First-principles data

Al3GeN [No. 221], 12 GPa; r2SCAN meta-GGA; computed E_gap 0.0 eV